[HSE06] Pt4TeS3Se4 in P3, neutral Se vacancy (site 1 of 2), 36-atom cell (remark: doubtful: the k-mesh, or the interpolation on it, may be too coarse): calculated widest gap near the Fermi level = 0.268 eV, calculated gap between filled and empty levels = 0.268 eV
[PBEsol+D3(BJ)] trigonal InGaPSb in P3m1, Si_P defect, doped with 25% silicon, biaxially strained by -2.4% in the ordered crystal's own (0001) plane: calculated gap between filled and empty levels = 0.000 eV
[HSE06@PBE] trigonal lanthanum yttrium oxide LaYO3 in P3m1, (11-20) surface, 3.8 Å thick film: calculated smallest direct gap = 4.577 eV
[PBE0@PBE] alpha-quartz GeO2: calculated smallest direct gap = 6.212 eV [experimental value: band gap = 6.6 eV (hexagonal, quartz type)]
[HSEsol] ScCd3, (0001) film, about 10 Å thick, with Mg for the outermost Cd: calculated band gap = 0.00 eV
[GGA-PBE] AuBe5-type LuCu5, neutral Vac_Cu defect (16-fold site), 24-atom cell, Lu-rich growth conditions: formation energy = 0.93 eV
[r2SCAN+SOC] α-ThSiO4, (110) surface, 12.6 Å thick film: electron affinity = 2.51 eV
[LDA] Sb2Te2Se, two-dimensional (2D) nanosheet (remark: doubtful): electron affinity = 4.58 eV
[GGA-PBEsol] fcc Ti: lattice constant a = 4.050 Å, density = 4.787 g/cm³, mean distance to the nearest neighbour = 2.863 Å, mean distance from Ti to its 12 nearest neighbours = 2.863 Å [experimental value: Ti (fcc, Fm-3m): a = 4.02 Å (film, nanostructure, nanocrystalline, initial growth stage, ion-beam sputtered); Ti (α (hcp), P63/mmc): density = 4.508 g/cm³ (298 K)]
[PBE+D3(BJ)] tetragonal tin copper oxide SnCuO2 in P4mm, two-dimensional (2D) nanosheet, thickness 1 layer: density of states at the Fermi level = 0.231 states/eV per atom
[r²SCAN] In2AlP2Sb in I4mm, (100) surface, 7.4 Å film: density of states within about 0.2 eV of the Fermi level = 0.281 states/eV per atom
[GGA-PBE] Ni3Al4 in C2/m, (001) surface, 9.0 Å film: work function = 4.16 eV
[SevenNet-l3i5 (machine-learned potential)] VPd3Ni2SiGe2 in Pm: volume = 13.9 Å³ per atom
[GGA-PBEsol] orthorhombic In5NP3As in Imm2: bulk modulus = 73 GPa
[r²SCAN] In2GaAl3P3As3 in Cm, (010) surface, 6.1 Å film: electron affinity = 4.64 eV
[GGA-PBE] rock salt NaF: highest zone-centre vibration of the computed cell = 274.7 cm⁻¹
[GGA-PBE] CoCuAl in F-43m, (110) surface, 9.8 Å film (remark: doubtful: the cells may differ in a second way, such as a distortion that only some of them made, so their differences needn't come from the stated change): surface energy = 0.39 J/m²
[LDA] K2Pb2PSb in P3m1, (11-20) surface, 6.7 Å film: ionization potential = 3.66 eV
[LDA] ZrTiC2 in Pmmn, (010) surface, 7.2 Å film (remark: doubtful: it includes the strain energy of another functional's geometry): surface energy = 2.75 J/m²
[GGA-PBEsol] α-GeTe in R3m, (11-20) surface, 6.2 Å film: ionization potential = 4.77 eV
[r2SCAN+rVV10] monoclinic W3MoSe4Te4 in Pm, neutral Vac_Te defect (site 2 of 4), vs. pure elements, 24 atoms/cell: formation energy = 2.93 eV
[LDA] A15 Nb3Sn in Pm-3n, neutral Vac_Sn defect, 32-atom cell, Sn-rich growth conditions (remark: doubtful: it includes the strain energy of another functional's geometry): formation energy = 5.08 eV
[HSE06@PBE] cubic CdTe, (110) surface, 11.7 Å thick film: ionization potential = 5.69 eV [experimental value: ionisation energy = 5.78 eV ((110) face, photothreshold)]
[MACE-MPA-0 (machine-learned potential)] Ir3RhAs4I4, two-dimensional (2D) nanosheet: formation energy = -0.02 eV per atom